Calculated properties

Q: What does ωB97X-D3(BJ) give for the product complex of the gas-phase protolysis Al(CH3CH(CH3)O)(CH3)2 + CH3C(O)OH → Al(CH3C(O)O)(CH3)2 + CH3CH(CH3)OH (singlet)?
A: The Al-O distance (bond that the reaction breaks) is 1.90 Å, the Al-O Mayer bond order (bond that the reaction breaks) is 0.60, the H-O distance (bond that the reaction breaks) is 2.42 Å, the H-O Mayer bond order (bond that the reaction breaks) is 0.00, the Al-O distance (bond that the reaction forms) is 1.83 Å and the Al-O Mayer bond order (bond that the reaction forms) is 0.75.

Task: estimate the ωB97X-D3(BJ) result for the product adduct in the gas-phase ligand-exchange reaction of Hf(CH₃O)₂(CH₃)₂ with Al(CH₃)₃ to give Hf(CH₃O)(CH₃)₃ and Al(CH₃O)(CH₃)₂ (singlet).
Answer: Al-O distance (bond that the reaction forms) 1.83 Å and Al-O Mayer bond order (bond that the reaction forms) 0.61

Q: What does ωB97X-D3(BJ) give for the reactant complex of the gas-phase ligand exchange Cu(acac)2 + Al(C2H5)3 → Cu(C2H5)(acac) + Al(C2H5)2(acac) (doublet; acac: acetylacetonate)?
A: The Al-O distance (bond that the reaction forms) is 1.95 Å and the Al-O Mayer bond order (bond that the reaction forms) is 0.39.

Task: estimate the ωB97X-D3(BJ) result for the reactant complex of the gas-phase protolysis Al(CH3CH(CH3)O)(CH3)2 + CH3OH → Al(CH3O)(CH3)2 + CH3CH(CH3)OH (singlet).
Answer: Al-O distance (bond that the reaction breaks) 1.76 Å, Al-O Mayer bond order (bond that the reaction breaks) 0.94, H-O distance (bond that the reaction breaks) 0.98 Å, H-O Mayer bond order (bond that the reaction breaks) 0.90, Al-O distance (bond that the reaction forms) 1.99 Å and Al-O Mayer bond order (bond that the reaction forms) 0.46

Task: estimate the ωB97X-D3(BJ) result for the gas-phase formation of Al(OH)₃ and CH₄ from Al(CH₃)(OH)₂ and H₂O by protonolysis.
Answer: Al-O distance (new bond in the first product) 1.69 Å, Al-O Mayer bond order (new bond in the first product) 1.23, Hirshfeld charge on the Al in the first product 0.72 e, H-C distance (new bond in the second product) 1.10 Å and H-C Mayer bond order (new bond in the second product) 1.00